First-principles data

Co2Si in Pnma, (100) surface, 7.2 Å film by r²SCAN (remark: doubtful: it includes the strain energy of another functional's geometry) => surface energy 2.36 J/m²
ordered SnTe0.25S0.75 in Pm-3m by PET-OMat-S (machine-learned potential) => volume 27.2 Å³ per atom